Computed values

formula; space group; functional; result; observed
UAuCsNTe; No. 129; r²SCAN; "ρ 8.77 g/cm^3; energy above the lowest-energy combination of other phases 48 meV atom⁻¹; atomisation energy per atom 4.49 eV per atom; electronic density of states at the Fermi level N(EF) 0.36 per eV per atom"; -
Bi2ZnK2; No. 72; r2SCAN+rVV10; "ρ 4.53 g/cm^3; energy above the lowest-energy combination of other phases 192 meV atom⁻¹; atomisation energy per atom 1.94 eV per atom"; -
Sn3Na; No. 214; r²SCAN; "ρ 5.79 g/cm^3; atomisation energy per atom 2.69 eV per atom; electronic density of states at the Fermi level N(EF) 0.54 per eV per atom"; -
EuCdSn; P-62m; r2SCAN+rVV10; "ρ 7.82 g/cm^3; energy above the lowest-energy combination of other phases 30 meV atom⁻¹; atomisation energy per atom 3.04 eV per atom; electronic density of states at the Fermi level N(EF) 0.16 per eV per atom"; -
ThFeH3; Cmcm; GGA-PBEsol; "ρ 9.65 g/cm^3; electronic density of states at the Fermi level N(EF) 0.23 per eV per atom"; -
Au2Ra3O4Br2; No. 139; rev-vdW-DF2; "ρ 8.92 g/cm^3; energy above the lowest-energy combination of other phases 57 meV atom⁻¹; electronic density of states at the Fermi level N(EF) 0.10 per eV per atom"; -
cubic spinel monocalcium ferrite; -; r²SCAN; "ρ 4.23 g/cm^3; energy above the lowest-energy combination of other phases 114 meV atom⁻¹; atomisation energy per atom 5.30 eV per atom"; CaFe2O4 (Pnma): density = 4.68 g/cm³
MnCuK2Br6; No. 14; r2SCAN+U+rVV10; "ρ 4.06 g/cm^3; energy above the lowest-energy combination of other phases 25 meV atom⁻¹"; -
WZnRa2O6; No. 225; r²SCAN; "ρ 9.44 g/cm^3; energy above the lowest-energy combination of other phases 8 meV atom⁻¹; atomisation energy per atom 5.55 eV per atom"; -
InI2; Pnna; r2SCAN+rVV10; "ρ 4.83 g/cm^3; atomisation energy per atom 2.43 eV per atom"; density = 4.71 g/cm³ (298 K)
CsNa4Li; I4/mcm; r²SCAN; "ρ 1.29 g/cm^3; energy above the lowest-energy combination of other phases 63 meV atom⁻¹; atomisation energy per atom 1.03 eV per atom; electronic density of states at the Fermi level N(EF) 0.56 per eV per atom"; -
NbNiOs2; Cmcm; r²SCAN; "ρ 15.78 g/cm^3; atomisation energy per atom 7.04 eV per atom; electronic density of states at the Fermi level N(EF) 0.51 per eV per atom"; -
LaSr7As6; No. 146; GGA-PBE; "ρ 4.69 g/cm^3; energy above the lowest-energy combination of other phases 8 meV atom⁻¹; atomisation energy per atom 3.56 eV per atom; electronic density of states at the Fermi level N(EF) 0.55 per eV per atom"; -
AgBiO2; C2/c; r²SCAN; "ρ 7.95 g/cm^3; energy above the lowest-energy combination of other phases 74 meV atom⁻¹; atomisation energy per atom 3.50 eV per atom"; -
HgSrSiSe4; No. 40; r2SCAN+rVV10; "ρ 5.51 g/cm^3; energy above the lowest-energy combination of other phases -10 meV atom⁻¹; atomisation energy per atom 3.62 eV per atom"; -
NiMgSi2O6; No. 15; r2SCAN+U; "ρ 3.89 g/cm^3; energy above the lowest-energy combination of other phases 14 meV atom⁻¹"; -
VNaF6; No. 148; r2SCAN+U; "ρ 2.74 g/cm^3; energy above the lowest-energy combination of other phases -101 meV atom⁻¹"; -
HfO2; Pca21; r²SCAN; "ρ 10.51 g/cm^3; atomisation energy per atom 7.83 eV per atom"; HfO2 (phase not stated): density = 10.1 g/cm³, cohesive energy = 7.815 eV per atom (heats of formation)
InCdCl3; No. 62; r2SCAN+rVV10; "ρ 4.31 g/cm^3; energy above the lowest-energy combination of other phases -9 meV atom⁻¹; atomisation energy per atom 2.85 eV per atom"; -
spinel silver orthomolybdate; -; r²SCAN; "ρ 6.21 g/cm^3; energy above the lowest-energy combination of other phases -25 meV atom⁻¹; atomisation energy per atom 4.56 eV per atom"; density = 6.18 g/cm³
Fe2CuTlS4; No. 8; r²SCAN; "ρ 4.23 g/cm^3; energy above the lowest-energy combination of other phases 61 meV atom⁻¹; atomisation energy per atom 3.89 eV per atom"; -
cobaltous oxide; No. 12; r2SCAN+U+rVV10; ρ 5.54 g/cm^3; CoO (Fm-3m): density = 6.44 g/cm³ (single crystal, 298 K)
Cd2RhLi; No. 225; r²SCAN; "ρ 8.41 g/cm^3; atomisation energy per atom 2.58 eV per atom; electronic density of states at the Fermi level N(EF) 0.33 per eV per atom"; -
Pb2ScOsO6; C2/m; r²SCAN; "ρ 9.52 g/cm^3; energy above the lowest-energy combination of other phases 14 meV atom⁻¹; atomisation energy per atom 5.37 eV per atom"; -